First-principles data

1. CaCrOF4 (Fdd2): r2SCAN net magnetic moment 0.29 μB per atom
2. KUCuS3 (Cmcm), +0.5% uniaxial strain along [001]: BEEF-vdW net magnetic moment 0.33 μB per atom
3. Ba2CrNbO6 (Fm-3m), -1.6% uniaxial strain along [111]: r2SCAN+rVV10 (remark: not the ground state) net magnetic moment 0.30 μB per atom
4. IrCoAl2 (P4/mmm): HSE06 net magnetic moment 0.10 μB per atom
5. hcp Co (P63/mmc): r2SCAN+SOC net magnetic moment 1.73 μB per atom [measured: saturation moment per atom = 1.72 μB (from saturation magnetisation)]
6. Fe7Pd (I4/mmm), on the lattice of Fe7Ni: r2SCAN net magnetic moment 2.44 μB per atom
7. CoPd4In (Cmmm): PBEsol net magnetic moment 0.37 μB per atom
8. Yb2NiPdSb2 (P-4m2), on the lattice of Yb2PdPtSb2: mBEEF (remark: 4f moments left out) net magnetic moment 0.00 μB per atom